{"formula": "Ti20Al3Si9", "sg": "Pm", "xc": "r²SCAN", "mean Bader charge (Ti) [e]": 1.07, "mean Bader charge (Al) [e]": -1.28, "mean Bader charge (Si) [e]": -1.96}
{"formula": "K3La2BiS6", "sg": "C2/m", "xc": "r²SCAN with spin–orbit coupling", "r2SCAN gap with the coupling [eV]": 2.75}
{"formula": "HfMnCu4", "sg": "F-43m", "xc": "r²SCAN", "sizes of spin moments (with spin-orbit coupling, Mn) [μB]": 4.08, "net spin moment (with spin-orbit coupling) [μB per formula unit]": 4.12}
{"formula": "SrMgPtZn2", "sg": "Imm2", "xc": "r²SCAN", "volume [Å³/atom]": 21}